DFT results

Compound & Space group & Case & Theory & Result \\
\hline
trigonal AlRb$_{2}$F$_{6}$ & P-3m1 & at 15 GPa & BEEF-vdW & DOS within ~0.2 eV of E$_{F}$ 1.598 states/eV per atom \\
tetragonal MgPbSe$_{2}$ & P4/mmm & - & PBEsol & DOS within ~0.2 eV of E$_{F}$ 0.391 states/eV per atom \\
rhombohedral In$_{5}$N$_{4}$P & R3m & +2% uniaxial strain along [11-20], other dimensions held & r²SCAN & DOS within ~0.2 eV of E$_{F}$ 0.065 states/eV per atom; strain energy E$_{s}$ 3.655 meV atom⁻¹; uniaxial stress (tension positive) 3.556 GPa \\
Cr3Ge & Pm-3n & +1% uniaxial strain along [111] & SCAN & DOS within ~0.2 eV of E$_{F}$ 0.706 states/eV per atom; strain energy E$_{s}$ 1.161 meV atom⁻¹; uniaxial stress (tension positive) 3.364 GPa \\